First-principles data

## Sr4Rh2Au2CN in I4/mmm
r²SCAN results
V/N: 22.4 Å³/atom

## Sc$_4$InGa$_3$N$_8$ in P3m1, trigonal, neutral gallium vacancy defect (site 2 of 3), 48-atom supercell, elemental reference states
r²SCAN results
remark: doubtful: the cells may differ in a second way, such as a distortion that only some of them made, so their differences needn't come from the stated change
formation enthalpy: 6.73 eV

## Sr2GeTe4 in Ama2, neutral Ge vacancy, 28-atom cell
HSE results
avg. 1NN radial relaxation around the defect (+ outward, − inward): -0.460 angstrom
maximum atomic displacement in the host lattice: 2.870 angstrom

## CrClBr$_2$ in C2/m, monoclinic, atomically thin sheet, number of layers: 1
rev-vdW-DF2 results
largest on-site spin moment: 2.884 Bohr magnetons

## Cu$_5$Zn$_2$Ga in I4/mmm, tetragonal
PET-OMAD-S (machine-learned potential) results
V/N: 12.1 Å³/atom

## Y$_4$Ag in I4/m, tetragonal, neutral interstitial yttrium, 25-site supercell, μ_Ag at the Ag-rich limit
r2SCAN+SOC results
remark: doubtful: it includes the strain energy of another functional's geometry
formation enthalpy: 2.37 eV

## TaW3S7Se in Pm, neutral W vacancy (next to 4 S and 2 Se), 24-atom cell
r2SCAN+D3(BJ) results
avg. 1NN radial relaxation around the defect (+ outward, − inward): 0.034 angstrom
maximum atomic displacement in the host lattice: 0.411 angstrom

## Tl2HgSnTe4(100) slab in I-42m, 4.2 Å film
HSE results
nearest-neighbor distance averaged over all atoms: 2.991 angstrom
film thickness (nucleus to nucleus): 2.939 angstrom
minimum distance between any two atoms: 2.771 angstrom

## Cd$_3$ZnO$_4$ in Pmn2$_1$, orthorhombic, mercury incorporated on the zinc sublattice, 1 out of 4
r²SCAN results
remark: doubtful: it includes the strain energy of another functional's geometry
energy of substitution: 2.97 eV

## chalcopyrite ZnGeP$_2$ in I$\bar{4}$2d, tetragonal, tungsten incorporated on the germanium sublattice, 1 out of 10
r²SCAN results
lattice parameter a: 5.440 angstrom
c lattice constant: 10.80 angstrom
average of the 4 shortest interatomic distances from the doping site: 2.314 angstrom
ΔV$_{atom}$/V$_{atom}$: 0.396 %

## MgGa in P$\bar{6}$m2, hexagonal, (11$\bar{2}$0) face, 4.7 Å thick
HSE12 results
remark: doubtful: it includes the strain energy of another functional's geometry
surface energy σ: 0.67 J m⁻²

## Sr$_2$ZrSnO$_6$ in P2$_1$/c, monoclinic
r2SCAN+D3(BJ)-ATM results
m$_e$*: 0.59 m_e

## GaAl$_2$B$_2$As$_5$ in R3m, rhombohedral, (11$\bar{2}$0) face, 3.8 Å thick
GGA-PBEsol results
surface energy σ: 0.49 J m⁻²

## CaMn$_4$Ge$_6$ in I$\bar{4}$2m, tetragonal
GGA-PBEsol results
isotropic aggregate V$_S$: 2.995 km/s
θ$_D$ from elastic constants: 396.4 K

## PbFCl-type CeOCl in P4/nmm, neutral O vacancy, 24-atom cell
PBEsol+SOC results
M$_{tot}$ per cell: 7.533 Bohr magnetons
largest on-site spin moment: 0.885 Bohr magnetons
largest orbital moment magnitude on any atom: 1.104 Bohr magnetons

## CuZnHgBSe4 in C2
M05 results
calculated energy gap: 2.35 eV

## Ti$_4$Ni$_4$Ge$_3$Si$_5$ in Pm, monoclinic, platinum incorporated on the nickel sublattice (site 1 of 4), 1 out of 8
GGA-PBEsol results
D(E) averaged from about 0.4 eV below to about 0.4 eV above E$_F$: 0.660 states/eV per atom

## Sc$_2$HfS$_4$ in Cmmm, orthorhombic, neutral sulfur vacancy defect (4-fold site), 28-atom supercell, elemental reference states
r2SCAN+SOC results
remark: doubtful: it includes the strain energy of another functional's geometry
formation enthalpy: 4.42 eV

## VTaO$_4$ in C2/m, monoclinic
r²SCAN results
lattice parameter a: 12.62 angstrom
b lattice parameter: 3.831 angstrom
c lattice constant: 6.638 angstrom

## Ti6GeSi2 in P-62m, (10-10) surface, 11.9 Å film
r²SCAN results
nearest-neighbor distance averaged over all atoms: 2.578 angstrom
film thickness (nucleus to nucleus): 10.34 angstrom
minimum distance between any two atoms: 2.535 angstrom

## Pb$_3$SnS$_4$ in Pmn2$_1$, orthorhombic, neutral lead vacancy defect (site 1 of 2), 32-atom supercell, elemental reference states
DFT-LDA results
remark: doubtful: it includes the strain energy of another functional's geometry
formation enthalpy: 2.13 eV

## RhPtNi$_2$ in I$\bar{4}$m2, tetragonal
PBEsol+SOC results
net spin moment: 0.37 μ_B/atom

## GaAlB$_2$As$_4$ in Amm2, orthorhombic, indium incorporated on the aluminum sublattice, 1 out of 4
DD-r2SCANH results
calculated maximum gap around the Fermi energy: 1.185 eV
calculated highest occupied to lowest unoccupied eigenvalue gap: 1.185 eV

## Sc$_3$RuPd$_2$ in P4/mmm, tetragonal
r²SCAN results
lattice parameter a: 3.251 angstrom
c lattice constant: 9.865 angstrom